Task: estimate the HSEsol result for NaGe10MoTe8Se4 (P3m1).
Answer: net magnetization 0.12 Bohr magnetons per atom

Task: estimate the PBEsol result for HfTaNbC3 (Imm2).
Answer: net magnetization 0.00 Bohr magnetons per atom

Task: estimate the LDA result for Mo2ZrC3 (P6_3/mmc).
Answer: net magnetization 0.00 Bohr magnetons per atom

Task: estimate the r2SCAN+rVV10 result for La4GeS3 (I4/mmm).
Answer: net magnetization 0.00 Bohr magnetons per atom